Calculated properties

monoclinic TaON (100) with a monoclinic HfS₃ (001) overlayer; r2SCAN+rVV10 with HSE06 band edges; valence band lineup (HfS₃ measured from TaON): 1.01 eV; conduction band lineup (HfS₃ measured from TaON): -0.128 eV
cubic Si (111) with a rhombohedral NaHF₂ (011̄2) overlayer; r2SCAN+rVV10 with HSE06 band edges; valence band lineup (NaHF₂ measured from Si): -5.84 eV; conduction band lineup (NaHF₂ measured from Si): 2.46 eV